{"formula": "Zr₂PCl₂", "sg": "P3̄m1", "xc": "r2SCAN+D4", "E_form [eV atom⁻¹]": -1.8}
{"formula": "Ba₃SnO₄ (100) surface", "sg": "Pmn2₁", "xc": "r²SCAN", "surface formation energy [J/m²]": 0.4}
{"formula": "cubic RuO₄", "xc": "G0W0 from r2SCAN, before the exciton", "calculated E_g (G0W0, no excitonic correction) [eV]": 4.86}
{"formula": "pyrite-type CdSe2", "sg": "Pa-3", "xc": "an optimally tuned hybrid (PBE-based)", "tuned short-range Hartree–Fock exchange fraction [%]": 28.4, "WF spread Ω for the orbital used to tune the hybrid [Å²]": 2.89}
{"formula": "LuCu₂O₄", "sg": "I4₁/a", "xc": "r²SCAN", "net magnetic moment μ [μ_B/atom]": 0.0}
{"formula": "CeRhGe₃ (100) surface", "sg": "I4mm", "xc": "r²SCAN", "vacuum work function [eV]": 3.9}
{"formula": "Si₆O₁₁(C₄H₁₀N₂)(OH)₂ (100) surface", "sg": "C2/c", "xc": "r²SCAN", "remark": "may be polar", "surface formation energy [J/m²]": 1.5}
{"formula": "NiAsO₃", "sg": "P3̄1m", "case": "element: Li", "xc": "r2SCAN+U", "average binding energy of interstitial Li [eV]": 2.66, "mean lithium intercalation potential [V]": 2.66, "volume increase of the Li-filled structure relative to the unfilled host [%]": 18.1, "ΔE vs. competing phases (Li-filled host) [meV atom⁻¹]": 100}